Calculated properties

compound; symmetry; functional; result
hexagonal KHgP; P6₃/mmc; GGA-PBE; magnetic moment per atom 0.0 μ_B/atom
tetragonal Na₄FeO₄; I-4; r²SCAN; E_f -1.5 eV/atom